Computed values

3-atom Ta cluster on the TiN(111) surface terminated with a monolayer of O substituting for the next N layer, most stable structure located, not reacted with the substrate | PBEsol (remark: the same calculation in r2SCAN+rVV10 missed its lab check; rests on an intact structure that is metastable against reacting with the surface; an idealized termination) | cluster binding energy per atom vs. separated adatoms on the surface (positive = bound) -0.59 eV | energy cost of splitting off one atom as an isolated adatom 0.53 eV | E_form per atom (vs. bulk metal) 2.74 eV | cohesive energy per atom of the adsorbed cluster, including its bonding to the surface, vs. free atoms (positive = bound) 6.19 eV
layer of adsorbed OH on the Si-terminated IrSi(011) slab (axes labelled so that b < a < c), slab area 1.57 × 10⁻¹⁴ cm² per cell | RPBE//rev-vdW-DF2 (remark: not checked against measurements; may be far too high, as forms that rebuild the surface were set aside) | mean energy of formation per adsorbate from H2O(g) and H2(g) at 6.4 per nm² -0.75 eV